Simulation summary

formula	system	theory	remark	²⁷Al nuclear quadrupole coupling constant (NQCC) [MHz]	EFG asymmetry parameter η	local spin population from Voronoi analysis [electrons]	s-orbital spin population in the atom's PAW sphere [electrons]	PAW-sphere p spin population of the atom [electrons]	d-orbital spin population in the atom's PAW sphere [electrons]
corundum (alumina)	nearest-neighbor Cl_O–La_Al pair, charge 0, spin 1/2, about C1 symmetry, nucleus: Al with 6 O at 1.85 to 2.11 Å, 2.95 Å from the atom with the most spin	HSE06	this charge is never the stable one	8.04	0.51	0.197	0.056	0.033	0.013